DFT results

- Sr2H2ClBr (P4mm), -1.6% uniaxial strain along [100]: LDA average volume per atom 19.0 Å3/atom